Computed values

TiAgAl6 (P-6m2) / r²SCAN / absorption cross section per unit volume of a small sphere in water from 400 to 700 nm 8.7 μm²/μm³ / absorption cross section per unit volume of a small sphere in water from 700 to 1350 nm 3.4 μm²/μm³
Ca8AgGa2 (C2/m) / r²SCAN / absorption cross section per unit volume of a small sphere in water from 400 to 700 nm 33 μm²/μm³ / absorption cross section per unit volume of a small sphere in water from 700 to 1350 nm 6.7 μm²/μm³
ScMnPt6 (P4/mmm) / r²SCAN / absorption cross section per unit volume of a small sphere in water from 400 to 700 nm 9.0 μm²/μm³ / absorption cross section per unit volume of a small sphere in water from 700 to 1350 nm 4.9 μm²/μm³
MgAuZn (P-62m) / r²SCAN / absorption cross section per unit volume of a small sphere in water from 400 to 700 nm 9.0 μm²/μm³ / absorption cross section per unit volume of a small sphere in water from 700 to 1350 nm 1.7 μm²/μm³
CuAu5 (P-62m) / r²SCAN / absorption cross section per unit volume of a small sphere in water from 400 to 700 nm 30 μm²/μm³ / absorption cross section per unit volume of a small sphere in water from 700 to 1350 nm 1.8 μm²/μm³
Ir3Ga2S2 (R-3m) / r²SCAN / absorption cross section per unit volume of a small sphere in water from 400 to 700 nm 13 μm²/μm³ / absorption cross section per unit volume of a small sphere in water from 700 to 1350 nm 3.1 μm²/μm³
YPtGe2 (Cmcm) / r²SCAN / absorption cross section per unit volume of a small sphere in water from 400 to 700 nm 16 μm²/μm³ / absorption cross section per unit volume of a small sphere in water from 700 to 1350 nm 6.2 μm²/μm³
ZrNiAl2 (R-3m) / r²SCAN / absorption cross section per unit volume of a small sphere in water from 400 to 700 nm 13 μm²/μm³ / absorption cross section per unit volume of a small sphere in water from 700 to 1350 nm 6.1 μm²/μm³
Au6SnSb (I4/mmm) / r²SCAN / absorption cross section per unit volume of a small sphere in water from 400 to 700 nm 13 μm²/μm³ / absorption cross section per unit volume of a small sphere in water from 700 to 1350 nm 3.3 μm²/μm³
Zr2CuAs3 (P-4m2) / r²SCAN / absorption cross section per unit volume of a small sphere in water from 400 to 700 nm 14 μm²/μm³ / absorption cross section per unit volume of a small sphere in water from 700 to 1350 nm 5.4 μm²/μm³
NbWIr6 (P-6m2) / r²SCAN / absorption cross section per unit volume of a small sphere in water from 400 to 700 nm 5.9 μm²/μm³ / absorption cross section per unit volume of a small sphere in water from 700 to 1350 nm 3.3 μm²/μm³
Sc5Ti (Cmmm) / r²SCAN / absorption cross section per unit volume of a small sphere in water from 400 to 700 nm 18 μm²/μm³ / absorption cross section per unit volume of a small sphere in water from 700 to 1350 nm 6.7 μm²/μm³
CuZn7 (P-6m2) / r²SCAN / absorption cross section per unit volume of a small sphere in water from 400 to 700 nm 5.7 μm²/μm³ / absorption cross section per unit volume of a small sphere in water from 700 to 1350 nm 4.3 μm²/μm³
WPt6Au (P4/mmm) / r²SCAN / absorption cross section per unit volume of a small sphere in water from 400 to 700 nm 8.8 μm²/μm³ / absorption cross section per unit volume of a small sphere in water from 700 to 1350 nm 2.2 μm²/μm³
InTiS2 (P3m1) / r2SCAN+rVV10 / absorption cross section per unit volume of a small sphere in water from 400 to 700 nm 27 μm²/μm³ / absorption cross section per unit volume of a small sphere in water from 700 to 1350 nm 5.5 μm²/μm³
Ba2CuAu6Ga (R-3m) / r²SCAN / absorption cross section per unit volume of a small sphere in water from 400 to 700 nm 24 μm²/μm³ / absorption cross section per unit volume of a small sphere in water from 700 to 1350 nm 7.0 μm²/μm³